{"formula": "Mo2C (dimolybdenum carbide)", "sg": "Pbcn", "case": "Ir interstitial migration, axes a < c < b", "xc": "PBEsol on r²SCAN geometries", "remark": "not checked against measurements; a lower, disordered structure isn't counted", "energy barrier for migration parallel to [001] [eV]": 0.72, "Em (3D) [eV]": 1.65, "transition-state solution energy of Ir, highest saddle, vs. elemental bulk Ir [eV]": 6.42}
{"formula": "am-In2O3", "case": "In atom (with a share of the trapped electrons; neighbours O at 2.14, 2.16, 2.19, 2.22 and 2.29 Å; nearest metal In at 2.86 Å; 2.12 Å from the defect) at an O vacancy (charge 0; the missing O was bonded to 4 In; nearest metals In at 1.9 Å, In at 2.1 Å, In at 2.3 Å, In at 2.8 Å and In at 3.9 Å)", "xc": "r²SCAN ΔSCF", "remark": "not checked against measurements; a learned potential made the glass; the structure isn't a minimum in HSE06; it may ionize in a larger cell", "ΔBE(In 3d) relative to the In mean in the defect-free film [eV]": -0.20}
{"formula": "Ta (tantalum)", "sg": "Im-3m", "case": "Sc_Ta at a ⟨100⟩-type edge dislocation, Burgers vector ⟨100⟩, line along ⟨011⟩, glide plane (011), one defect per 9.3 Å of line", "xc": "r²SCAN on PBEsol geometries", "remark": "this method missed its lab check", "binding energy to the dislocation (positive = attractive) [eV]": 1.47}
{"formula": "reaction TiCpCl* → TiCl* + (Cp)* on Si/Ti-terminated Ti5Si3(0001)", "xc": "harmonic transition-state theory on r²SCAN+rVV10//rev-vdW-DF2", "remark": "the same calculation in rev-vdW-DF2 missed its lab check on barriers; run without spin, with rev-vdW-DF2's change with spin added; the program warned about an electronic state; the saddle has no imaginary mode on a rigid slab", "log10 k_fwd (s⁻¹) at 200 °C": 4.3, "log10 k_fwd (s⁻¹) at 300 °C": 5.9, "log10 k_fwd (s⁻¹) at 400 °C": 7.0, "log10 of the reverse reaction rate per site in s⁻¹ at unit coverages and 300 °C": 9.6}
{"formula": "MoOCl3* dissociation to MoOCl2* + Cl* over Si-precovered, Si-terminated Mo3Si(110) (17.7 adatoms/nm²)", "case": "1.35 nm² cell", "xc": "r²SCAN+rVV10//rev-vdW-DF2", "remark": "the same calculation in rev-vdW-DF2 missed its lab check on clean surfaces' barriers; the surface itself rearranges; an adsorbed state may be short-lived; the layer rearranges into a higher form than its reference, and a lower one may exist; the search may have missed a lower arrangement of the layer; only an estimate, as no saddle converged; the top lies below the separated reactants or products", "intrinsic activation energy of the surface step, from the adsorbed reactant [eV]": -0.07}
{"formula": "amorphous In-Zn oxide (In:Zn = 1:5)", "case": "O atom (bonded to 5 Zn; to 4 Zn without the defect; 2.70 Å from the defect) at an O vacancy (charge 0; the missing O was bonded to 4 Zn; nearest metals Zn at 1.6 Å, Zn at 1.8 Å, Zn at 1.8 Å, Zn at 2.2 Å and Zn at 2.7 Å)", "xc": "HSE06 on r²SCAN geometries", "remark": "such values missed their lab check; a learned potential made the glass; it may ionize in a larger cell", "NQCC C_Q for ¹⁷O [MHz]": 3.04}
{"formula": "Si-O scission by HF(aq) in SiF3-OZr(OH)3 (Zr silicate cluster)", "case": "3 further explicit waters, etchant at 1 mol/L, associative path", "xc": "ωB97M-V/SMD//B3LYP-D4", "remark": "this method missed its lab check; includes the metal's uptake of water; the metal may hold too few waters; forms with a further bridge, which can be much lower, were left out", "reactant complex (RC) electronic energy relative to infinitely separated reactants [kJ mol⁻¹]": -119.0, "electronic energy of the first transition state (Si-F bond formation) relative to the separated reactants [kJ mol⁻¹]": -104.8, "relative electronic energy of the first intermediate (adduct, separated reactants = 0) [kJ mol⁻¹]": -133.0, "electronic energy of TS2 (2 H transfers) relative to the separated reactants [kJ mol⁻¹]": -84.9, "electronic energy of the addition intermediate Int2 relative to the separated-reactant asymptote [kJ mol⁻¹]": -119.7, "electronic energy of TS3 (Si–O bond formation) relative to separated reactants [kJ mol⁻¹]": -101.5}
{"formula": "Ga3AlP4", "sg": "P-43m", "case": "Ir on Ga's site, an ordered alloy", "xc": "r²SCAN with HSE06 band edges", "remark": "a charge may not be stable", "most positive stable charge state [e]": 2, "lower limit of the stable charge states [e]": -2}
{"formula": "Bi1 Sb1 Te3", "sg": "P2/m", "case": "Co at the Bi position (Co_{Bi}), an ordered alloy", "xc": "r²SCAN+rVV10 with HSE06 band edges", "remark": "an unsure finite-size correction; a charge may not be stable; such peaks were too low in GaN; this method missed its lab check on levels", "PL band maximum ħω_max for radiative capture of a VBM hole in charge state -2 [eV]": 0.34}
{"formula": "H-covered Si(001)-2×1, strained by −3.0% in its plane", "case": "neutral Ga atom on Si's site, 2.22 nm² cell", "xc": "r²SCAN+rVV10", "change in the cell's outward dipole (with Ga in the top atomic layer, from the slab with Ga in the ninth atomic layer) [e Å]": -0.21, "change in the cell's outward dipole (with Ga in the second atomic layer, from the slab with Ga in the ninth atomic layer) [e Å]": -0.10, "change in the cell's outward dipole (with Ga in the third atomic layer (between the dimer rows), from the slab with Ga in the ninth atomic layer) [e Å]": -0.18, "change in the cell's outward dipole (with Ga in the third atomic layer (under a dimer row), from the slab with Ga in the ninth atomic layer) [e Å]": -0.23, "change in the cell's outward dipole (with Ga in the fourth atomic layer (between the dimer rows), from the slab with Ga in the ninth atomic layer) [e Å]": -0.06, "change in the cell's outward dipole (with Ga in the fourth atomic layer (under a dimer row), from the slab with Ga in the ninth atomic layer) [e Å]": -0.12}
{"formula": "Cl-covered Ge(001)-2×1", "case": "reaction SiH2(g) + Cl* → SiH2Cl* (insertion in a surface bond) at a surface Ge atom, 2.56 nm² cell", "xc": "RPBE//r²SCAN+rVV10", "remark": "not checked against measurements; a barrierless path may exist; a lower path may exist; other bonds change too", "ΔE‡ (from the start of the path) [eV]": 0.81, "reverse barrier [eV]": 2.47}
{"formula": "amorphous In-Ga-O with In:Ga = 1:2", "case": "Ga atom (bonded to 4 O; 3.73 Å from the defect) at interstitial H (charge +1; as a hydroxyl; nearest metals Ga at 2.2 Å, Ga at 2.4 Å, Ga at 2.7 Å, Ga at 2.7 Å and Ga at 2.8 Å)", "xc": "HSE06 on r²SCAN geometries", "remark": "such values missed their lab check; a learned potential made the glass; includes a lasting rearrangement of the glass; the sign means little, as η is near 1", "nuclear quadrupole coupling constant C_Q of ⁷¹Ga [MHz]": -10.4}
{"formula": "W/Cu(110) (single adatom, 3% biaxial tensile strain)", "xc": "r²SCAN+rVV10", "remark": "this method missed its lab check on metal adatoms; the adatom is metastable, as it's lower once it enters or rearranges the surface; functionals disagree on its spin", "E_ads (vs. isolated atom, negative = bound) [eV]": -4.124}
{"formula": "a-InGaZnO4 cooled at a rate of 3 × 10¹² K/s", "case": "O atom (bonded to 3 Ga; 2.69 Å from the defect) at an O vacancy with one H 3.4 Å away (charge -1; as H on metal; the missing O was bonded to 2 Ga and 2 Zn; the metals nearest to the vacant site are Zn at 1.3 Å, Zn at 1.6 Å, Ga at 2.3 Å, In at 2.8 Å and Ga at 3.2 Å)", "xc": "DFT (r2SCAN)", "remark": "such values missed their lab check; a learned potential made the glass; it may ionize in a larger cell; metals trap two of the electrons, and in HSE06 such forms are almost never as stable as charge +1", "NQCC C_Q for ¹⁷O [MHz]": 5.88, "quadrupolar asymmetry": 0.20}
{"formula": "oxidative addition IrCl3(g) + CH3OH(g) → IrH(CH3O)Cl3(g)", "xc": "ωB97X-D3(BJ)", "O–H distance in the product (broken bond) [Å]": 2.48, "Mayer bond order of the broken O-H bond in the product": 0.02, "length of the newly formed Ir–O bond in the product [Å]": 1.87, "Mayer bond index for the Ir-O bond formed in the product": 1.03, "length of the newly formed Ir–H bond in the product [Å]": 1.53, "Mayer bond index for the Ir-H bond formed in the product": 0.93}
{"formula": "bare monoclinic HfO2(-111)", "case": "one impact of a neutral 25 eV Ar atom, incident along the normal, aimed at a point 0.1 Å from the highest Hf atom, on a line that passes 1.69 Å from O at the top and 0.10 Å from Hf 0.9 Å below the top, slab at 0 K, depths below the host's highest atom, negative above it", "xc": "r²SCAN molecular dynamics", "remark": "the total energy wasn't well conserved; one trajectory, not a mean", "slab KE at t = 528 fs [eV]": 4.28}